## LaMnRbS₃ (Cmcm, No. 63)
r2SCAN+rVV10 shifted to the HSE06 gap results
refractive index at 589 nm (along a): 2.28
refractive index at 589 nm (along b): 2.08
refractive index at 589 nm (along c): 2.29

## ilmenite-type Cl₃MgNa
r2SCAN shifted to the HSE06 gap results
refractive index at 589 nm (across c): 1.67
refractive index at 589 nm (along c): 1.66
experiment: Cl3MgNa (phase not stated): refractive index 1.604 (at 589 nm, middle principal value)

## Cu₄PtSi (C2/m, No. 12)
DFT-r2SCAN results
states at Fermi level with spin-orbit coupling: 0.34 per eV per atom
cohesive energy with spin-orbit coupling: 4.40 eV/atom

## PrAgSb2 (P4/nmm)
r2SCAN+rVV10 results
electrons per atom (filled shells, Pr 5d): 2.3
band centre from the Fermi level (filled shells, Pr 5d): -2.43 eV
electrons per atom (filled shells, Ag 4d): 9.8
band centre from the Fermi level (filled shells, Ag 4d): -4.84 eV
electrons per atom (filled shells, Sb 5s): 1.6
band centre from the Fermi level (filled shells, Sb 5s): -9.29 eV

## As₂Ca₅ (P-1, No. 2)
r2SCAN+rVV10 results
plasma frequency: 0.59 eV
rms Fermi velocity: 1.96 ×10⁵ m/s
resistivity times mean free path: 289 ×10⁻¹⁶ Ω m²
lowest plasma frequency: 0.39 eV
highest plasma frequency: 0.75 eV
resistivity times mean free path along best axis: 192 ×10⁻¹⁶ Ω m²

## Ta₄VW₃ (Pmmm, No. 47)
DFT-r2SCAN results
plasma frequency: 5.02 eV
rms Fermi velocity: 4.51 ×10⁵ m/s
resistivity times mean free path: 9.74 ×10⁻¹⁶ Ω m²
lowest plasma frequency: 3.99 eV
highest plasma frequency: 6.02 eV
resistivity times mean free path along best axis: 7.09 ×10⁻¹⁶ Ω m²

## C4H6Ag2Mo4N6O13 (P-1)
DFT-HSE06 results
computed band gap: 2.70 eV

## BaCuGa₃ (Cmcm, No. 63)
DFT-r2SCAN results
absorption of a small sphere in water (400 to 700 nm): 18 μm²/μm³
absorption of a small sphere in water (700 to 1350 nm): 5.5 μm²/μm³

## Al₃Ga₂Sc (C2/c, No. 15)
DFT-r2SCAN results
permittivity at 633 nm (ε1): -14
permittivity at 633 nm (ε2): 39

## Cu₂FePt₈ (C2/m, No. 12)
DFT-r2SCAN results
states at Fermi level with spin-orbit coupling: 0.78 per eV per atom
cohesive energy with spin-orbit coupling: 5.03 eV/atom

## Gd₂LiMoO₆ (C2/m, No. 12)
r2SCAN+U results
electron mass (at 2° from a): 3.6 m_e
electron mass (along b): 7.8 m_e
electron mass (at 2° from the normal to the ab plane): 21 m_e

## CCaPdRh₂ (P4/mmm, No. 123)
DFT-r2SCAN results
colour CIELAB (L*): 78
colour CIELAB (a*): 0.00
colour CIELAB (b*): 7
colour CIELAB (C*): 7

## PdZn₈ (I4/mmm, No. 139)
DFT-r2SCAN results
states at the Fermi level per eV per atom of its element (Pd 4d): 0.085
states at the Fermi level per eV per atom of its element (Zn 3d): 0.005

## Fe₄HfSn (F-43m, No. 216)
DFT-r2SCAN results
elastic constant (C11): 129 GPa
elastic constant (C12): 59.5 GPa
elastic constant (C44): 81.9 GPa

## Fe8Si2B3 (Pmmn)
DFT-r2SCAN results
elastic constant (C44): 99.8 GPa
elastic constant (C55): 145 GPa
elastic constant (C66): 139 GPa

## AsPdSm (P6₃mc, No. 186)
DFT-r2SCAN results
bulk modulus: 106 GPa

## Ru₂ScY₂ (Immm, No. 71)
DFT-r2SCAN results
field gradient Vzz (Y): -3.84 ×10²¹ V/m²
field gradient's asymmetry (Y): 0.14
field gradient Vzz (Sc): 4.93 ×10²¹ V/m²
field gradient's asymmetry (Sc): 0.25
quadrupole coupling size (Sc): 26.2 MHz
highest NQR line (Sc): 5.58 MHz

## C₃₀H₂₈S₂ (P-1, No. 2)
r2SCAN+rVV10 results
electron effective mass: 8.10 m_e

## RbGePo3 (P-1)
r2SCAN+rVV10 results
mean Bader charge (Rb): 0.78 e
mean Bader charge (Ge): 0.20 e
mean Bader charge (Po): -0.33 e

## Br₆FrTa (C2/c, No. 15)
r2SCAN+rVV10 results
volume: 33.3 Å³/atom

## Nb₄Pd (Fmmm, No. 69)
DFT-r2SCAN results
volume: 17.3 Å³/atom

## GaRhZn₂ (P6₃/mmc, No. 194)
DFT-r2SCAN results
wavelength (dip in reflectance): 550 nm
reflectance (dip in reflectance): 42 %

## C₁₃H₁₅ClINO₂ (P-1, No. 2)
r2SCAN+rVV10 results
nearest neighbours (H–O): 0.98 Å
nearest neighbours (H–N): 1.04 Å
nearest neighbours (C–H): 1.08 Å
nearest neighbours (C–C): 1.35 Å
nearest neighbours (C–I): 2.10 Å
nearest neighbours (H–Cl): 2.13 Å

## In₂STe₂ (Imm2, No. 44)
r2SCAN+rVV10 results
electron effective mass: 0.16 m_e